| compound | space group | case | functional | remark | E_vac − EF [eV] | observed |
|---|---|---|---|---|---|---|
| Ta11Ru | Immm | (001) facet, 6.9 Å thick | DFT-PBEsol | - | 4.85 | - |
| ordered Hf1.5Zr0.5Rh | P4/mmm | (110) facet, 9.2 Å thick | DFT (r2SCAN) | - | 3.85 | - |
| Rh2Co5Ni | R3m | (11-20) facet, 5.1 Å thick | DFT (r2SCAN) | - | 4.36 | - |
| PdNi4 | - | (110) thin film, thickness ≈ 9 Å, indexed as {100} in the underlying cubic cell, Pt substituted for the outermost Pd | hybrid DFT (HSE06) | doubtful: the run may have ended in a false, metastable or unconverged electronic or spin state | 4.66 | - |
| Co2PtNi8 | C2/m | (100) surface, 12.3 Å film | hybrid DFT (HSE06) | - | 4.02 | - |
| PdAuSb2 | P-3m1 | (10-10) surface, 11.1 Å film | LDA+SOC | - | 4.73 | - |
| Sc2CoSi2 | C2/m | (010) facet, 7.8 Å thick | DFT (r2SCAN) | - | 4.12 | - |
| ZnAl3 | - | (110) thin film, thickness ≈ 8 Å, indexed as {100} in the underlying cubic cell, Cd substituted for the outermost Al | DFT-PBEsol | doubtful | 4.30 | - |
| V3Rh2Pt | P4/mmm | (110) facet, 7.6 Å thick | DFT (LDA) | - | 5.01 | - |
| Au2SnBi | - | (001) thin film, ~8 Å thick ({10-10} of the parent hexagonal lattice), outermost Bi replaced by In | DFT (r2SCAN) | - | 4.05 | - |
| RhPdBi4 | P4/mmm | (101) facet, 3.9 Å thick | DFT (r2SCAN) | - | 4.28 | - |
| NbRu2Fe | P4/mmm | (110) facet, 8.8 Å thick | hybrid DFT (HSE06) | - | 4.62 | - |
| LaIr2SnSb | P4/nmm | (100) facet, 6.6 Å thick | r2SCAN+SOC | - | 3.96 | - |
| NiAu2Zn | - | (110) thin film, thickness ≈ 8 Å, Ag substituted for the outermost Au | hybrid DFT (HSE06) | - | 4.37 | - |
| Ag2Cu7Al3 | Imm2 | (010) facet, 16.6 Å thick | DFT-PBEsol | - | 4.54 | - |
| Ni3Ga2Al | P-3m1 | (10-10) facet, 10.5 Å thick | HSEsol | - | 4.76 | - |
| FeCoAl2 | Fm-3m | (110) surface, 4.0 Å film | DFT-PBEsol | - | 4.55 | - |
| InGa3Se4 | - | neutral In vacancy in a sheet, 32-atom cell | DFT-PBEsol | doubtful | 5.74 | - |
| SrCa4Mg | - | (110) thin film, thickness ≈ 8 Å, indices referred to the ordered cell | DFT-PBEsol | - | 2.83 | - |
| Sc2TeSe | P-6m2 | (11-20) surface, 3.9 Å film | WC | - | 3.54 | - |
| Ta3W2Ru | P4/mmm | (110) surface, 6.8 Å film | DFT (r2SCAN) | - | 4.75 | - |
| AlB2-type ZrB2 | P6/mmm | (10-11) surface, 10.8 Å film | hybrid DFT (HSE06) | - | 4.13 | ZrB2 (P6/mmm): work function 3.67 eV (extrapolated to 0 K; increases linearly with temperature, thermionic emission) |
| Ag4Al3 | R-3m | (11-20) facet, 7.2 Å thick | DFT (r2SCAN) | - | 4.12 | - |
| YNi2B2C | I4/mmm | (100) facet, 5.3 Å thick | DFT (r2SCAN) | - | 4.04 | - |
| Au2SnSb | R-3m | (11-20) facet, 4.1 Å thick | DFT-PBEsol | - | 4.31 | - |
| La3RuIn | - | (10-10) thin film, thickness ≈ 13 Å, indices referred to the ordered cell, Sc substituted for the outermost La | DFT-PBEsol | - | 3.25 | - |
| MgGa2 | I4/mmm | (110) surface, 6.4 Å film | PBEsol+D3(BJ) | - | 3.94 | - |
| V2WSi2 | - | (100) film, about 10 Å thick (on the ordered crystal's own axes) | MS0 | - | 4.65 | - |
| HfPtPdCu | I-4m2 | (100) facet, 5.9 Å thick | SOGGA | - | 4.40 | - |
| SrIn5 | P6/mmm | (10-10) surface, 4.5 Å film | r2SCAN+rVV10 | doubtful | 4.20 | - |
| NiAgCu2Al6 | Cm | (010) surface, 4.1 Å film | hybrid DFT (HSE06) | - | 4.54 | - |
| SbSe2 | - | neutral selenium monovacancy in a sheet, supercell size: 48 atoms | MS0 | - | 5.31 | - |